Crystal  Space group  Case  Theory  Result
ordered Mg₀.₇₅Zn₀.₂₅Se  I-42m, No. 121  -  r2SCAN+rVV10  calculated band gap Eg 2.9 eV
V3CAs  Cmcm  -  r2SCAN+rVV10  net magnetic moment μ 0.0 Bohr magnetons per atom
Al₂₁Pd₈  I4₁/a, No. 88  H interstitial defect  r2SCAN  E_bind (single H interstitial) -0.77 eV; relaxation volume Ω_rel of an interstitial hydrogen atom 3.5 Å³; net cell magnetic moment change ΔM for one added H atom 0.00 μ_B
Al₄GaCu₇  P-1, No. 2  -  r2SCAN  cell volume per atom 13 Å^3/atom
InCuDy  P-62m, No. 189  -  r2SCAN  crystal density 9.10 g cm⁻³; energy relative to the most stable decomposition products -36 meV atom⁻¹; density of states at the Fermi energy 0.36 per eV per atom
gadolinium dioxycarbonate  Cmcm, No. 63  -  r2SCAN+U ΔSCF, scaled to measurement  estimated energy of the first Ce³⁺ 4f–5d absorption band 3.16 eV
Cu₈YSr₇O₁₆  I4/mmm, No. 139  -  r2SCAN+U  cell volume per atom 13 Å^3/atom
CdCu₂SiTe₂Se₂  C2, No. 5  -  HSE06  calculated E_gap with SO coupling 1.24 eV